DFT results

Crystal, Symmetry, Case, Functional, Calculated band gap [eV], experiment
NaCs₃Se, Pm3̄m, -, hybrid DFT (HSE06), 0.62, -
RhAl7, P4/mmm, -, HSEsol, 0.00, -
InNi₂Zn, Pmm2, constrained to the ZnPt₂In lattice, HSEsol, 0.00, -
GaIr₃Sc₂, R3̄m, -, DFT-PBEsol, 0.00, -
Al₂CaSrSi₂O₈F₂, C2, (010) in-plane biaxial strain of -0.75%, DFT (r2SCAN), 6.15, -
Cu₂Zn₃V, P4/mmm, -, hybrid DFT (HSE06), 0.00, -
AlIn₂Y₂N₅, R3̄m, -, DFT-PBEsol, 1.37, -
ZnCuRuZr, Pmmm, -, rev-vdW-DF2, 0.00, -
In3AlP2As2, P3m1, -4.5% uniaxial strain along [1-100], hybrid DFT (HSE06), 0.91, -
NiPdP, P6̄2m, -, HSEsol, 0.00, -
Pd₂YLa, Pm, -, DFT-PBEsol, 0.00, -
As₂SSe₂, C2/m, -, rVV10, 0.55, "As2SSe2 (amorphous): optical gap = 1.62 eV (298 K, photon energy where absorption coefficient is about 8 cm-1, optical transmission)"